Computed values

polar orthorhombic (Pca21) HfO2 with Si on 3.12% of the cation sites and Ti on 3.12% of the cation sites, stress-free, one quasi-random Hf30SiTiO64 cell, uniform polarization reversal with the polar and spacer layers swapping roles
functional: PBEsol
remark: the same calculation in r2SCAN+rVV10 missed its lab check; real films switch at far lower fields
intrinsic coercive field from the path's steepest slope (forward): 11.2 MV/cm
intrinsic coercive field from the path's steepest slope (backward): 10.2 MV/cm

polar orthorhombic (Pca21) HfO2 with Y on 12.5% of the cation sites and compensating vacancies on 3.12% of the O sites, (111) film at -2% biaxial strain, one quasi-random Hf28Y4O62 cell, uniform polarization reversal with oxygen crossing the cation planes, through Pbcm
functional: r2SCAN+rVV10
remark: this method missed its lab check; real films switch at far lower fields
intrinsic coercive field from the path's steepest slope (forward): 21.0 MV/cm
intrinsic coercive field from the path's steepest slope (backward): 27.6 MV/cm

polar orthorhombic (Pca21) Hf0.75Zr0.25O2 with Al on 6.25% of the cation sites and compensating vacancies on 1.56% of the O sites, stress-free, one quasi-random Hf23Zr7Al2O63 cell, uniform polarization reversal with oxygen crossing the cation planes, through Pbcm
functional: PBEsol
remark: the same calculation in r2SCAN+rVV10 missed its lab check; real films switch at far lower fields
intrinsic coercive field from the path's steepest slope (forward): 18.1 MV/cm
intrinsic coercive field from the path's steepest slope (backward): 16.2 MV/cm

noncentrosymmetric orthorhombic Pca2₁ polymorph of Hf₀.₅Zr₀.₅O₂, uniform cation-plane-crossing switching path through Pbcm (oxygen crosses), (011) film, ε_biax = +3%, one quasirandom Hf₁₆Zr₁₆O₆₄ cell
functional: r2SCAN
remark: the same calculation in r2SCAN+rVV10 missed its lab check; real films switch at far lower fields
intrinsic coercive field from the path's steepest slope (forward): 14.6 MV/cm
intrinsic coercive field from the path's steepest slope (backward): 15.0 MV/cm

polar orthorhombic (Pca21) ZrO2 with Lu on 6.25% of the cation sites and compensating vacancies on 1.56% of the O sites, (001) film at 0% biaxial strain, one quasi-random Zr30Lu2O63 cell, uniform polarization reversal with oxygen crossing the cation planes, through Pbcm
functional: r2SCAN+rVV10
remark: this method missed its lab check; real films switch at far lower fields
intrinsic coercive field from the path's steepest slope (forward): 15.6 MV/cm
intrinsic coercive field from the path's steepest slope (backward): 14.7 MV/cm

polar Pca2₁ phase of Hf₀.₅Zr₀.₅O₂ with 3.12 cat.% Sc and 3.12 cat.% P, no applied stress, one quasirandom Hf₁₅Zr₁₅ScPO₆₄ supercell, single-domain homogeneous reversal, Pbcm-mediated, O crossing from one side of the cation planes to the other
functional: PBEsol
remark: the same calculation in r2SCAN+rVV10 missed its lab check; real films switch at far lower fields
intrinsic coercive field from the path's steepest slope (forward): 32.9 MV/cm
intrinsic coercive field from the path's steepest slope (backward): 33.8 MV/cm

(Mg, Sn)-codoped w-GaN with Mg on 4.17% and Sn on 4.17% of cation sites, 0 GPa, one Ga₄₄Mg₂Sn₂N₄₈ quasirandom supercell, spatially uniform +P to −P switching through P6_3/mmc
functional: r2SCAN+rVV10
remark: this method missed its lab check; real films switch at far lower fields
intrinsic coercive field from the path's steepest slope (forward): 38.8 MV/cm
intrinsic coercive field from the path's steepest slope (backward): 38.2 MV/cm

wurtzite Al₀.₇₅Sc₀.₂₅N:O with 6.25% anion-site substitution and 2.08% of cation sites vacant for charge compensation, +1% biaxially strained (0001) film, disorder represented by a single Al₃₅Sc₁₂N₄₅O₃ SQS, concerted polarization flip through the flat-layered hexagonal structure
functional: r2SCAN
remark: the same calculation in r2SCAN+rVV10 missed its lab check; real films switch at far lower fields
intrinsic coercive field from the path's steepest slope (forward): 24.6 MV/cm
intrinsic coercive field from the path's steepest slope (backward): 22.8 MV/cm

(Li, Hf)-codoped w-GaN with Li on 4.17% and Hf on 8.33% of cation sites, 0 GPa, one Ga₄₂Hf₄Li₂N₄₈ quasirandom supercell, spatially uniform +P to −P switching through P6_3/mmc
functional: r2SCAN
remark: the same calculation in r2SCAN+rVV10 missed its lab check; real films switch at far lower fields
intrinsic coercive field from the path's steepest slope (forward): 32.0 MV/cm
intrinsic coercive field from the path's steepest slope (backward): 30.7 MV/cm

orthorhombic Pca2_1 HfO₂:Mg (3.12% of cation sites) with compensating vacancies on 1.56% and additional uncompensated vacancies on 1.56% of the O sites, zero stress, single Hf₃₁MgO₆₂ SQS cell, homogeneous polarization switching with polar and spacer layers interchanged
functional: PBEsol
remark: the same calculation in r2SCAN+rVV10 missed its lab check; real films switch at far lower fields
intrinsic coercive field from the path's steepest slope (forward): 16.2 MV/cm
intrinsic coercive field from the path's steepest slope (backward): 10.7 MV/cm

polar Pca2₁ phase of HfO₂ with 6.25 cat.% Ca and 6.25 cat.% W, σ = 0, Hf₂₈Ca₂W₂O₆₄ SQS (one configuration), homogeneous P reversal through P4_2/nmc
functional: PBEsol
remark: the same calculation in r2SCAN+rVV10 missed its lab check; real films switch at far lower fields
intrinsic coercive field from the path's steepest slope (forward): 11.4 MV/cm
intrinsic coercive field from the path's steepest slope (backward): 13.1 MV/cm

yttrium-doped HfO₂ in the polar Pca2_1 phase, Y on 6.25% of cation sites with compensating V_O on 1.56% of O sites, (111) film, -3% biaxial strain, Hf₃₀Y₂O₆₃ SQS cell, homogeneous polarization switching via the tetragonal phase
functional: r2SCAN+rVV10
remark: this method missed its lab check; real films switch at far lower fields
intrinsic coercive field from the path's steepest slope (forward): 6.0 MV/cm
intrinsic coercive field from the path's steepest slope (backward): 7.8 MV/cm